* hydroxylated bixbyite In2O3(111), with 3.4 bridging OH per nm², Si atom (in C3H9Si; bonded to 3 C, and to O of the surface) of the adsorbed product of the step O-H* + SiMe3(NMe2) → O-SiMe3* + HNMe2, coverage 0.56 per nm²: r2SCAN ΔSCF on r2SCAN+rVV10 geometries (remark: its lab check passed, but had no case like this; the product may have lower forms) Si 2p3/2 XPS peak position on a binding-energy scale zeroed at the adsorbate-free surface's vacuum level and calibrated with one measured line 104.87 eV
* m-hafnium dioxide, titanium-for-hafnium substitution (Ti(Hf)), charge -2, spin 1, about C1 symmetry, nucleus: O with 2 Hf at 1.97 to 2.04 Å and 1 Ti at 2.14 Å, 2.14 Å from the atom with the most spin: HSE06 hybrid DFT isotropic hyperfine parameter a for ¹⁷O 3.25 MHz, A_dip(¹⁷O) (A∥ = A_iso + 2A_dip) -0.52 MHz, electric quadrupole interaction constant eQV_zz/h of O-17 0.53 MHz, quadrupolar asymmetry parameter η_Q 0.70, spin density integrated over the atom's Voronoi cell 0.043 electrons, s contribution to the site's PAW-sphere spin magnetisation -0.001 electrons
* gaseous RhFCl⁻, triplet, anion of: chlorofluororhodium: ωB97X-D3(BJ) r(Rh-F) 1.980 angstrom, r(Rh-Cl) 2.295 angstrom, θ_Cl-Rh-F 180 degrees
* a single Co adatom on Mo(110) with W in a quarter of its top layer: r2SCAN+rVV10 (remark: functionals disagree on its spin; the added element's arrangement is assumed) nearest-neighbour distance to Mo at the saddle point for the most facile hop 2.40 angstrom, Δz from the clean surface's topmost atom, at the saddle point of the hop with the lowest activation energy 1.92 angstrom, Bader charge at the saddle point for the most favorable hop -0.13 e, abs(μ_spin) on the adatom (Hirshfeld, easiest-hop saddle) 2.03 μB
* amorphous oxide of In and Ga in the atomic ratio 3:1, O atom (bonded to 2 In and 1 Ga; to 3 In and 1 Ga without the defect; 2.97 Å from the defect) at interstitial H (charge -1; as H on metal; nearest metals In at 1.8 Å, In at 2.0 Å, Ga at 3.3 Å, Ga at 3.4 Å and Ga at 3.5 Å): LAK on r2SCAN geometries (remark: such values missed their lab check; a learned potential made the glass; usually not the lowest form at this charge; includes a lasting rearrangement of the glass; the sign means little, as η is near 1) NQCC C_Q for ¹⁷O 3.62 MHz
* solid Hf(C14H18Si2)(NEt2)2 (C14H18Si2 has SMILES C[Si]1(C)c2ccc[c-]2[Si](C)(C)c2ccc[c-]21), molecular crystal, space group P21/c, 4 formula units per primitive cell, hypothetical packing copied from the Zr analogue: rev-vdW-DF2 average Hf-N bond distance 2.099 angstrom, average Hf-C bond distance 2.565 angstrom, intermolecular d_min(C···H) 2.66 angstrom, closest approach of hydrogen atoms in different molecules 2.11 angstrom, intermolecular d_min(Si···H) 3.19 angstrom
* the reaction tmm* → CH2C(CH)CH2* + H* on N-terminated ε-TaN(10-11), tmm: trimethylenemethane: RPBE//rev-vdW-DF2 energy barrier for the surface reaction from the adsorbed initial state 0.95 eV
* Si(110) terminated with 1 ML H (one per top Si atom) and loaded with 3.2 HF/nm², removal of one surface atom as SiF3(g), 1.25 nm² supercell: RPBE//r2SCAN+rVV10 (remark: not checked against measurements; a rebuilt layer, which a real surface needn't reach; an upper bound) E_removal (easiest site found, any ligands from the surface) 2.39 eV
* B-substituted AlN in the layered hexagonal phase, kept flat, with B at 8.33% cation-site occupancy, in-plane lattice fixed to that of wurtzite (0001) at -1% biaxial strain, one Al44B4N48 special quasirandom structure: DFT (PBEsol) (remark: not checked against measurements) ΔE relative to the wurtzite film 435.7 meV per formula unit
* GaN(10-10) with one OH adsorbed at each top-layer Ga site and one H at each top-layer N site, surface N atom (bonded to H and 3 Ga; donating an H bond to O; 1.7 Å below the surface's top heavy atom; one of 6 alike): r2SCAN on r2SCAN+rVV10 geometries Bader charge on N in the ground state -1.52 e, Bader charge of N with the core hole (hole charge included) -1.34 e
* GeAsSe [Pnna], hydrogen in an interstitial position (H(i)): r2SCAN+rVV10 nearest-neighbor H-As distance (charge state +1) 1.50 angstrom, nearest-neighbor H-As distance (charge state -1) 1.57 angstrom
* H-terminated Si(001)-(2×1) except at the reaction site, reaction SiHCl3(g) → SiHCl2* + Cl* (dissociative adsorption) at the two atoms of one dimer (bare Ge and bare Ge), 2.36 nm² supercell: transition-state theory on RPBE//r2SCAN+rVV10 (remark: r2SCAN+rVV10 missed its lab check on barriers) log₁₀ of the rate of crossing the barrier from the gas, per free site, in s⁻¹, at p = 1 Torr and T = 400 °C -4.4, log₁₀ of the rate of crossing the barrier from the gas, per free site, in s⁻¹, at p = 1 Torr and T = 600 °C -3.1, log₁₀ of the rate of crossing the barrier from the gas, per free site, in s⁻¹, at p = 1 Torr and T = 800 °C -2.3, log₁₀ of the rate of crossing the barrier from the gas, per free site, in s⁻¹, at p = 1 Torr and T = 1000 °C -1.6
* alpha-germanium monoselenide [Pnma], chlorine-for-selenium substitution (Cl(Se)): DD-RSH-CAM (remark: a charge may not be stable; a further charge may be stable; this method missed its lab check) highest stable charge state 1 e, lowest stable charge state q -1 e
* α-Al2O3(0001) slab with a fluorinated surface holding 15.3 F per nm², ligand transfer F* + Hacac → acac* + HF, which hands acac to a top Al atom (originally bonded to 3 O and 3 F), 1.37 nm² supercell: r2SCAN+rVV10 (remark: this method missed its lab check on barriers; a higher saddle may lie on the way; a lower path may exist; a surface atom is also pulled from its site; the saddle may be that of another motion) forward activation barrier starting from the adsorbed reactant 2.04 eV, saddle-point energy relative to the separated reactants 1.57 eV, reverse activation energy from the adsorbed products 0.00 eV
* amorphous oxide of In and Ga in the atomic ratio 1:2, O atom (bonded to 1 In and 2 Ga at 1.83 to 2.14 Å), quenched structure 2, no defects: r2SCAN with semicore states (remark: such values missed their lab check; a learned potential made the glass) NQCC C_Q for ¹⁷O 5.35 MHz
* In2PtCa [Cmcm], relaxed using the r2SCAN functional, a the shortest axis and b the longest: r2SCAN meta-GGA ballistic conductance per unit area across the (001) plane 0.560 ×10¹⁵ S/m², ballistic conductance per unit area across the (100) plane 0.497 ×10¹⁵ S/m², ballistic conductance per unit area across the (010) plane 0.360 ×10¹⁵ S/m², ballistic conductance per unit area across the (110) plane 0.482 ×10¹⁵ S/m², ballistic conductance per unit area across the (101) plane 0.504 ×10¹⁵ S/m², ballistic conductance per unit area across the (011) plane 0.522 ×10¹⁵ S/m²